Task: estimate the DD-r2SCAN result for a complex of a substitutional Ga impurity at the Si site and a substitutional vanadium impurity at the Si site in 4H-silicon carbide (on a hexagonal Si lattice site and a quasi-cubic Si lattice site, respectively, total spin moment 0 μB in the 0 charge state and 1 μB in the -1 charge state) (remark: such barriers missed their lab check, and real ones can be far lower).
Answer: classical capture barrier from the configuration-coordinate curves (electron capture at charge 0) 1.53 eV, Marcus capture barrier (electron capture at charge 0) 1.48 eV, classical capture barrier from the configuration-coordinate curves (hole capture at charge -1) 1.40 eV and Marcus capture barrier (hole capture at charge -1) 1.22 eV

Q: What does r²SCAN give for a complex of a substitutional S impurity at the O site and a H interstitial in baddeleyite-type hafnium oxide (O site with Hf coordination number 3 and average bond distance 2.08 Å, supercell moment 0 μB for charge +1, 1 μB for charge 0) (remark: one charge is never the lowest (negative U); from an extrapolated curve; such barriers missed their lab check, and real ones can be far lower)?
A: The classical capture barrier from the configuration-coordinate curves (electron capture at charge +1) is 0.13 eV and the Marcus capture barrier (electron capture at charge +1) is 0.14 eV.

Task: estimate the r²SCAN result for a complex of a substitutional C impurity at the N site and a N-site vacancy in beta-silicon nitride (P63/m) (3-fold Si-coordinated N site (mean distance 1.73 Å) and 3-fold Si-coordinated N site (mean distance 1.74 Å), total magnetic moment 1 μB for q = -1 and 0 μB for q = -2, metastable configuration for q = -2) (remark: the pair isn't bound at some charges; such barriers missed their lab check, and real ones can be far lower).
Answer: classical capture barrier from the configuration-coordinate curves (electron capture at charge -1) 0.13 eV, Marcus capture barrier (electron capture at charge -1) 0.08 eV and Marcus capture barrier (hole capture at charge -2) 1.20 eV

Q: What does HSE give for Hg on In's site in bixbyite In2O3 (Ia-3) (on the In site with 6 O neighbours at a mean 2.19 Å, net spin 0 μB at charge +1 and 1 μB at charge 0) (remark: the host also self-traps holes; such barriers missed their lab check, and real ones can be far lower)?
A: The classical capture barrier from the configuration-coordinate curves (hole capture at charge 0) is 0.00 eV and the Marcus capture barrier (hole capture at charge 0) is 0.00 eV.

Task: estimate the r²SCAN result for interstitial Pt in alpha-Al2O3 (R-3c) (net spin 0 μB at charge +4 and 1 μB at charge +3) (remark: the same atoms are lower as another defect; an unsure charge correction; such barriers missed their lab check, and real ones can be far lower).
Answer: classical capture barrier from the configuration-coordinate curves (hole capture at charge +3) 0.01 eV and Marcus capture barrier (hole capture at charge +3) 0.01 eV

Q: What does r²SCAN give for a substitutional Ta impurity at the Al site in 2H-aluminum nitride (N↑ − N↓ equivalent to 1 μB at q = +1 and 2 μB at q = 0) (remark: the carrier changes its orbital on the way; from an extrapolated curve; such barriers missed their lab check, and real ones can be far lower)?
A: The classical capture barrier from the configuration-coordinate curves (hole capture at charge 0) is 2.44 eV.

Task: estimate the DD-r2SCAN result for an O self-interstitial in monoclinic gallium oxide (N↑ − N↓ equivalent to 1 μB at q = +1 and 0 μB at q = 0) (remark: such barriers missed their lab check, and real ones can be far lower).
Answer: classical capture barrier from the configuration-coordinate curves (electron capture at charge +1) 0.41 eV and Marcus capture barrier (electron capture at charge +1) 0.42 eV

Q: What does DD-r2SCAN give for a substitutional Sc impurity at the Hf site in ordered Hf0.5Zr0.5O2 (Pc) (N↑ − N↓ equivalent to 2 μB at q = +1 and 1 μB at q = 0) (remark: the same atoms are lower as another defect; the host also self-traps holes; from an extrapolated curve; such barriers missed their lab check, and real ones can be far lower)?
A: The classical capture barrier from the configuration-coordinate curves (hole capture at charge 0) is 0.02 eV and the Marcus capture barrier (hole capture at charge 0) is 0.02 eV.

Q: What does r²SCAN give for Pt on Zr's site in monoclinic ZrO2 (P21/c) (net spin 0 μB at charge -2 and 1 μB at charge -3) (remark: one charge is never the lowest (negative U); one charge would lose its carrier to a band; from an extrapolated curve; such barriers missed their lab check, and real ones can be far lower)?
A: The classical capture barrier from the configuration-coordinate curves (electron capture at charge -2) is 0.35 eV and the Marcus capture barrier (electron capture at charge -2) is 0.36 eV.

Task: estimate the DD-r2SCAN result for a complex of a substitutional Li impurity at the Ga site and a substitutional S impurity at the N site in wurtzite gallium nitride (P63mc) (N↑ − N↓ equivalent to 1 μB at q = 0 and 0 μB at q = -1) (remark: the carrier changes its orbital on the way; such barriers missed their lab check, and real ones can be far lower).
Answer: classical capture barrier from the configuration-coordinate curves (electron capture at charge 0) 1.06 eV, Marcus capture barrier (electron capture at charge 0) 1.31 eV and Marcus capture barrier (hole capture at charge -1) 0.05 eV